When the point defect Ag<sub>i</sub> in β-trisilicon tetranitride (charge 0, spin 1/2, about C3h symmetry, nucleus: N with 3 Si at 1.73 to 1.74 Å, 5.98 Å from the atom with the most spin, mean of 6 alike) is calculated with HSE06, the principal ¹⁴N hyperfine value (smallest in size) is 1.09 MHz, the principal ¹⁴N hyperfine value (middle in size) is 1.10 MHz, the principal ¹⁴N hyperfine value (largest in size) is 1.31 MHz and the core-polarization part of the isotropic ¹⁴N hyperfine coupling is -0.02 MHz.
We ran HSE06 on the point defect Co<sub>B</sub> in c-boron nitride (charge +1, spin 1/2, about Cs symmetry, nucleus: N with 3 B at 1.52 to 1.56 Å and 1 Co at 1.74 Å, 1.74 Å from the atom with the most spin) and found that its principal ¹⁴N hyperfine value (smallest in size) is 2.12 MHz, its principal ¹⁴N hyperfine value (middle in size) is 3.15 MHz, its principal ¹⁴N hyperfine value (largest in size) is 27.0 MHz and its core-polarization part of the isotropic ¹⁴N hyperfine coupling is -6.67 MHz.
When Hf on Al's site next to interstitial H in wurtzite AlN [P63mc] (charge +1, spin 1/2, about Cs symmetry, nucleus: N with 4 Al at 1.89 to 1.90 Å, 2.29 Å from the atom with the most spin) is calculated with HSE06 (remark: this charge is never the stable one), the principal ¹⁴N hyperfine value (smallest in size) is 4.66 MHz, the principal ¹⁴N hyperfine value (middle in size) is 4.73 MHz, the principal ¹⁴N hyperfine value (largest in size) is 15.5 MHz and the core-polarization part of the isotropic ¹⁴N hyperfine coupling is -3.31 MHz.
When the point defect Pt<sub>i</sub> in gallium mononitride (GaN) (charge +3, spin 1/2, about C1 symmetry, nucleus: N with 4 Ga at 1.96 to 2.03 Å and 1 Pt at 2.39 Å, 2.39 Å from the atom with the most spin) is calculated with HSE06 (remark: this charge is never the stable one), the principal ¹⁴N hyperfine value (smallest in size) is 26.4 MHz, the principal ¹⁴N hyperfine value (middle in size) is 26.8 MHz, the principal ¹⁴N hyperfine value (largest in size) is 61.0 MHz and the core-polarization part of the isotropic ¹⁴N hyperfine coupling is -11.5 MHz.